First-principles data

Formula  Case  Functional  Remark  Result
Me-amd adlayer on Ru(0001)  1.59 nm² cell, Me-amd: N,N'-dimethylacetamidinate  r²SCAN+rVV10//rev-vdW-DF2  not checked against measurements; a forced packing, past saturation  mean formation energy per adsorbate (4.4 per nm², against CH4(g), NH3(g) and H2(g)) 3.98 eV
overlayer of Cl atoms on the mixed Si/Ti termination of C54-type TiSi₂(131) (axes chosen so that a < b < c)  slab cell with a surface area of 1.11 nm²  optB88-vdW//rev-vdW-DF2  not checked against measurements; the surface itself rearranges  mean formation energy per adsorbate (6.3 per nm², against Cl2(g)) -2.40 eV; mean formation energy per adsorbate (7.2 per nm², against Cl2(g)) -2.30 eV; mean formation energy per adsorbate (10.9 per nm², against Cl2(g)) -1.87 eV
layer of adsorbed O atoms on Mo/Si-terminated tetragonal MoSi₂(110)  slab cell with a surface area of 1.25 nm²  optB88-vdW//rev-vdW-DF2  not checked against measurements  mean formation energy per adsorbate (0.8 per nm², against O2(g)) -3.49 eV; mean formation energy per adsorbate (2.4 per nm², against O2(g)) -3.42 eV; mean formation energy per adsorbate (5.6 per nm², against O2(g)) -3.39 eV; mean formation energy per adsorbate (11.2 per nm², against O2(g)) -3.29 eV; mean formation energy per adsorbate (13.6 per nm², against O2(g)) -3.25 eV; mean formation energy per adsorbate (16.8 per nm², against O2(g)) -3.21 eV
CHC overlayer on Mo(111)  slab cell with a surface area of 1.2 nm²  rev-vdW-DF2  the surface itself rearranges; at best metastable in rev-vdW-DF2; a forced packing, past saturation  mean formation energy per adsorbate (14.1 per nm², against CH4(g) and H2(g)) 3.04 eV
atomic Cl adlayer on Rh(111)  slab cell with a surface area of 1.01 nm²  optB88-vdW//rev-vdW-DF2  -  mean formation energy per adsorbate (8.9 per nm², against Cl2(g)) -1.76 eV; mean formation energy per adsorbate (10.9 per nm², against Cl2(g)) -1.48 eV; mean formation energy per adsorbate (11.9 per nm², against Cl2(g)) -1.38 eV
CH₂CHCH₂ adsorbed on Co/Si-terminated CoSi₂(110)  slab cell with a surface area of 1.21 nm²  RPBE//rev-vdW-DF2  not checked against measurements  mean formation energy per adsorbate (0.8 per nm², against CH4(g) and H2(g)) 3.19 eV; mean formation energy per adsorbate (1.6 per nm², against CH4(g) and H2(g)) 3.20 eV; mean formation energy per adsorbate (2.5 per nm², against CH4(g) and H2(g)) 3.31 eV; mean formation energy per adsorbate (3.3 per nm², against CH4(g) and H2(g)) 3.36 eV; mean formation energy per adsorbate (4.9 per nm², against CH4(g) and H2(g)) 3.96 eV; mean formation energy per adsorbate (6.6 per nm², against CH4(g) and H2(g)) 4.22 eV